PtPd2NiSi4 in Pm, +2.4% biaxial strain in the (100) plane, other dimensions held by DFT-PBE → mean distance to the nearest neighbour 2.422 Å, shortest distance from Pt to its first shell of neighbours 2.499 Å, longest distance from Pt to its first shell of neighbours 3.004 Å
Co10B4CTe in I422, -3% biaxial strain in the (001) plane, other dimensions held by DFT-PBE → mean distance to the nearest neighbour 2.009 Å, shortest distance from C to its first shell of neighbours 2.051 Å, longest distance from C to its first shell of neighbours 2.051 Å
HfZrBa2O6 in P4/mmm, on the lattice of Ba2ZrTiO6 by DFT-PBE → mean distance to the nearest neighbour 2.233 Å, mean distance from the Hf site to its 6 nearest neighbours 2.063 Å
HfZrNb4 in F-43m, on the lattice of HfZrW4 by DFT-PBEsol → mean distance to the nearest neighbour 2.827 Å, mean distance from the Nb site to its 6 nearest neighbours 2.674 Å
Al2Sc5N7 in R-3m, +1.5% biaxial strain in the (0001) plane, other dimensions held by DFT-PBE → mean distance to the nearest neighbour 2.215 Å, shortest distance from N to its first shell of neighbours 2.146 Å, longest distance from N to its first shell of neighbours 2.252 Å
NiFe7 in C2/m, +1.6% uniaxial strain along [100], other dimensions held by DFT-PBE → mean distance to the nearest neighbour 2.473 Å, shortest distance from Ni to its first shell of neighbours 2.473 Å, longest distance from Ni to its first shell of neighbours 2.513 Å
SbB3N4 in Pmm2, on the lattice of AlB3N4 by PBE+D3(BJ) → mean distance to the nearest neighbour 1.487 Å, mean distance from the Sb site to its 3 nearest neighbours 1.820 Å
Mg2LaTe3F in P-6m2, +2.4% biaxial strain in the (0001) plane, other dimensions held by DFT-PBEsol → mean distance to the nearest neighbour 2.848 Å, shortest distance from Mg to its first shell of neighbours 2.981 Å, longest distance from Mg to its first shell of neighbours 3.024 Å
rocksalt gadolinium(III) nitride, -4.5% biaxial strain in the (001) plane, other dimensions held by DFT-PBEsol → mean distance to the nearest neighbour 2.352 Å, shortest distance from N to its first shell of neighbours 2.352 Å, longest distance from N to its first shell of neighbours 2.462 Å
ordered Sn0.5Ge0.5Se, sheet, +2.4% biaxial strain in its plane by rev-vdW-DF2 → mean distance to the nearest neighbour 2.618 Å, height between the outermost atoms 8.348 Å, shortest distance from Sn to its first shell of neighbours 2.739 Å
Zn3Cd4MgO8 in Pm, +2.4% uniaxial strain along [001], other dimensions held by DFT-r2SCAN → mean distance to the nearest neighbour 2.043 Å, shortest distance from Zn to its first shell of neighbours 1.973 Å, longest distance from Zn to its first shell of neighbours 2.019 Å
GeSiO4 in C2/m, on the lattice of HfSiO4 by DFT-PBEsol → mean distance to the nearest neighbour 1.727 Å, mean distance from the Ge site to its 6 nearest neighbours 2.077 Å
NaTl-type InLi, on the lattice of LiCd by DFT-PBE → mean distance to the nearest neighbour 2.909 Å, mean distance from the In site to its 8 nearest neighbours 2.909 Å
CeOSe in F-43m, on the lattice of CeOS by DFT (LDA) → mean distance to the nearest neighbour 2.586 Å, mean distance from the Se site to its 4 nearest neighbours 2.586 Å
In3ScO6 in R3, on the lattice of In3AlO6 by DFT-PBE → mean distance to the nearest neighbour 2.068 Å, mean distance from the Sc site to its 6 nearest neighbours 2.092 Å
AlBAsSb in R3m, +1.5% biaxial strain in the (0001) plane, other dimensions held by DFT-r2SCAN → mean distance to the nearest neighbour 2.347 Å, shortest distance from B to its first shell of neighbours 2.286 Å, longest distance from B to its first shell of neighbours 2.354 Å
Ru3Mn in P2/m, on the lattice of MnFe3 by DFT-PBE → mean distance to the nearest neighbour 2.379 Å, mean distance from the Ru site to its 8 nearest neighbours 2.474 Å
dipotassium hexachloroplatinate in Fm-3m, on the lattice of K2PtBr6 by DFT-PBE → mean distance to the nearest neighbour 2.663 Å, mean distance from the Cl site to its first shell of neighbours 2.353 Å
MgLi in P4/mmm, on the lattice of LiBi by DFT-PBEsol → mean distance to the nearest neighbour 3.154 Å, mean distance from the Mg site to its 12 nearest neighbours 3.203 Å
InBiSe3, sheet, -0.8% biaxial strain in its plane by DFT-PBE → mean distance to the nearest neighbour 2.813 Å, height between the outermost atoms 6.771 Å, shortest distance from In to its first shell of neighbours 2.694 Å, longest distance from In to its first shell of neighbours 2.974 Å
Al12Mo in Im-3, +0.75% shear strain between [110] and [001] by DFT-PBEsol → mean distance to the nearest neighbour 2.715 Å, shortest distance from Mo to its first shell of neighbours 2.711 Å, longest distance from Mo to its first shell of neighbours 2.720 Å
ordered Ga0.75Al0.25Sb in P3m1, +0.75% shear strain between [1-100] and [11-20] by DFT-r2SCAN → mean distance to the nearest neighbour 2.656 Å, shortest distance from Al to its first shell of neighbours 2.659 Å, longest distance from Al to its first shell of neighbours 2.686 Å
GaHgSe2, sheet by DFT-PBEsol → mean distance to the nearest neighbour 2.543 Å, height between the outermost atoms 5.620 Å, lattice constant a 3.614 Å, mean distance from the Hg site to its 4 nearest neighbours 2.717 Å
hafnium(IV) oxide in P42/mnm, on the lattice of RuO2 by DFT-PBE → mean distance to the nearest neighbour 1.951 Å, mean distance from the Hf site to its 6 nearest neighbours 1.982 Å